{"formula": "AlN", "case": "complex formed by C at the N position and Hf at the Al position, charge -1, spin 1/2, about Cs symmetry, nucleus: N with 4 Al at 1.85 to 1.91 Å, 3.6 Å from the atom with the most spin", "xc": "PBEsol on HSE06 geometries", "¹⁴N isotropic hyperfine coupling constant [MHz]": 42.2, "dipolar hyperfine coupling T of ¹⁴N (A∥ = A_iso + 2T) [MHz]": 1.90, "quadrupolar coupling constant CQ for nitrogen-14 [MHz]": -0.09, "local spin population from Voronoi analysis [electrons]": 0.061}
{"formula": "rutile SnO2", "sg": "P42/mnm", "case": "N on O's site next to N on O's site, charge +1, spin 1/2, about C1 symmetry, nucleus: N with 1 N at 1.42 Å and 2 Sn at 2.09 to 2.13 Å, part of the defect and with the most spin", "xc": "r²SCAN on HSE06 geometries", "remark": "this charge is never the stable one; in a test radical the isotropic part was over 25% off the all-electron value", "¹⁴N isotropic hyperfine coupling constant [MHz]": 53.1, "dipolar hyperfine coupling T of ¹⁴N (A∥ = A_iso + 2T) [MHz]": 34.2}
{"formula": "α-quartz SiO2", "sg": "P3221", "case": "complex formed by N at the O position and S at the O position, charge 0, spin 1/2, about C1 symmetry, nucleus: N with 2 Si at 1.68 to 1.69 Å, part of the defect and with the most spin", "xc": "DD-PBE0 on HSE06 geometries", "¹⁴N isotropic hyperfine coupling constant [MHz]": 26.3, "dipolar hyperfine coupling T of ¹⁴N (A∥ = A_iso + 2T) [MHz]": 38.1, "quadrupolar coupling constant CQ for nitrogen-14 [MHz]": 5.31, "local spin population from Voronoi analysis [electrons]": 0.812}
{"formula": "beta-Si3N4", "case": "Hg at the Si position, charge 0, spin 1, about Cs symmetry, nucleus: N with 2 Si at 1.65 to 1.67 Å and 1 Hg at 2.04 Å, 3.45 Å from the atom with the most spin, mean of 2 alike", "xc": "PBEsol on HSE06 geometries", "¹⁴N isotropic hyperfine coupling constant [MHz]": 1.43, "dipolar hyperfine coupling T of ¹⁴N (A∥ = A_iso + 2T) [MHz]": 2.34, "quadrupolar coupling constant CQ for nitrogen-14 [MHz]": -1.72, "local spin population from Voronoi analysis [electrons]": 0.103}
{"formula": "beta-Ga2O3", "sg": "C2/m", "case": "N on O's site next to Sn on Ga's site, charge +1, spin 1/2, on the Ga site with 6 O at a mean 2.00 Å and the O site with 3 Ga at a mean 1.87 Å, about Cs symmetry, nucleus: N with 2 Ga at 1.89 Å and 1 Sn at 2.05 Å, part of the defect and with the most spin", "xc": "PBEsol on HSE06 geometries", "¹⁴N isotropic hyperfine coupling constant [MHz]": 25.3, "dipolar hyperfine coupling T of ¹⁴N (A∥ = A_iso + 2T) [MHz]": 36.5, "quadrupolar coupling constant CQ for nitrogen-14 [MHz]": 3.27, "local spin population from Voronoi analysis [electrons]": 0.777}
{"formula": "bixbyite Y2O3", "case": "complex formed by N at the O position and N at the O position, charge -1, spin 1/2, about C2 symmetry, nucleus: N with 4 Y at 2.25 to 2.35 Å, part of the defect and with the most spin, mean of 2 alike", "xc": "DD-PBE0 on HSE06 geometries", "remark": "this charge is never the stable one", "¹⁴N isotropic hyperfine coupling constant [MHz]": 18.7, "dipolar hyperfine coupling T of ¹⁴N (A∥ = A_iso + 2T) [MHz]": 21.8, "quadrupolar coupling constant CQ for nitrogen-14 [MHz]": 3.73, "local spin population from Voronoi analysis [electrons]": 0.476}
{"formula": "GaN", "case": "complex formed by Cd at the Ga position and interstitial Li, charge +1, spin 1/2, about Cs symmetry, nucleus: N with 4 Ga at 1.94 to 1.95 Å, 2.98 Å from the atom with the most spin, mean of 2 alike", "xc": "PBEsol on HSE06 geometries", "¹⁴N isotropic hyperfine coupling constant [MHz]": 1.42, "dipolar hyperfine coupling T of ¹⁴N (A∥ = A_iso + 2T) [MHz]": 2.37, "quadrupolar coupling constant CQ for nitrogen-14 [MHz]": 0.26, "local spin population from Voronoi analysis [electrons]": 0.045}
{"formula": "c-BN", "case": "Cu at the B position, charge +1, spin 3/2, about Td symmetry, nucleus: N with 4 B at 1.55 to 1.57 Å, 3.97 Å from the atom with the most spin, mean of 12 alike", "xc": "HSE06", "¹⁴N isotropic hyperfine coupling constant [MHz]": 1.67, "dipolar hyperfine coupling T of ¹⁴N (A∥ = A_iso + 2T) [MHz]": 0.79, "quadrupolar coupling constant CQ for nitrogen-14 [MHz]": 0.23, "electric field gradient asymmetry parameter": 0.33, "local spin population from Voronoi analysis [electrons]": 0.035, "spin-up minus spin-down s occupation in the atom's PAW sphere [electrons]": 0.002}
{"formula": "MgO", "case": "complex formed by B at the Mg position and N at the O position, charge +1, spin 1/2, about Cs symmetry, nucleus: N with 1 B at 1.44 Å and 5 Mg at 2.23 to 2.50 Å, part of the defect and with the most spin", "xc": "PBEsol on HSE06 geometries", "remark": "this charge is never the stable one", "¹⁴N isotropic hyperfine coupling constant [MHz]": 13.3, "dipolar hyperfine coupling T of ¹⁴N (A∥ = A_iso + 2T) [MHz]": 28.1, "quadrupolar coupling constant CQ for nitrogen-14 [MHz]": 3.82, "local spin population from Voronoi analysis [electrons]": 0.587}
{"formula": "baddeleyite-type HfO2", "case": "complex formed by Si at the Hf position and interstitial N, charge +2, spin 1/2, about C1 symmetry, nucleus: N with 2 O at 1.30 to 1.32 Å and 1 Si at 1.78 Å, part of the defect and with the most spin", "xc": "PBEsol on HSE06 geometries", "¹⁴N isotropic hyperfine coupling constant [MHz]": 21.9, "dipolar hyperfine coupling T of ¹⁴N (A∥ = A_iso + 2T) [MHz]": 32.4, "quadrupolar coupling constant CQ for nitrogen-14 [MHz]": 4.87, "local spin population from Voronoi analysis [electrons]": 0.517}
{"formula": "sinoite (Si2N2O)", "case": "complex formed by Al at the Si position and a N antisite on the O site, charge 0, spin 1, about C1 symmetry, nucleus: N with 1 Si at 1.75 Å and 1 Al at 1.88 Å, part of the defect and with the most spin", "xc": "r²SCAN on HSE06 geometries", "remark": "in a test radical the isotropic part was over 25% off the all-electron value", "¹⁴N isotropic hyperfine coupling constant [MHz]": 41.3, "dipolar hyperfine coupling T of ¹⁴N (A∥ = A_iso + 2T) [MHz]": -19.5}
{"formula": "rutile GeO2", "sg": "P42/mnm", "case": "complex formed by N at the O position and a vacancy on the O sublattice, charge 0, spin 1/2, about C2v symmetry, nucleus: N with 3 Ge at 1.80 to 1.88 Å, part of the defect, 4.37 Å from the atom with the most spin", "xc": "PBEsol on HSE06 geometries", "remark": "this charge is never the stable one", "¹⁴N isotropic hyperfine coupling constant [MHz]": 42.8, "dipolar hyperfine coupling T of ¹⁴N (A∥ = A_iso + 2T) [MHz]": 3.23, "quadrupolar coupling constant CQ for nitrogen-14 [MHz]": -5.21, "local spin population from Voronoi analysis [electrons]": 0.071}
{"formula": "HfSiO4", "sg": "I41/amd", "case": "complex formed by Al at the Si position and N at the O position, charge +3, spin 1/2, about C1 symmetry, nucleus: N with 1 O at 1.16 Å, part of the defect and with the most spin", "xc": "r²SCAN on HSE06 geometries", "remark": "in a test radical the isotropic part was over 25% off the all-electron value", "¹⁴N isotropic hyperfine coupling constant [MHz]": 35.2, "dipolar hyperfine coupling T of ¹⁴N (A∥ = A_iso + 2T) [MHz]": 42.6}